Simulation summary

Calculations on the ligand transfer F* + SOCl2 → Cl* + SOFCl, which hands Cl to a top Si atom (originally bonded to 3 O and 1 F) on amorphous SiO2 with 4.1 F/nm² (1.45 nm² surface cell) with r2SCAN+rVV10 (remark: one patch of a glass that a learned potential made; the surface is metastable, as it has a lower form) yield a r(Cl–Si) for the newly formed bond, product of 2.01 Å.
With r2SCAN+rVV10, we obtain for the ligand transfer F* + AlCl(CH3)2 → Cl* + AlF(CH3)2, which hands Cl to a top Si atom (originally bonded to 3 N and 1 F) on β-phase Si3N4(0001) with surface densities of 6.0 nm⁻² for fluorine and 6.0 nm⁻² for NH (1.50 nm² surface cell) a r(Cl–Si) for the newly formed bond, product of 2.07 Å.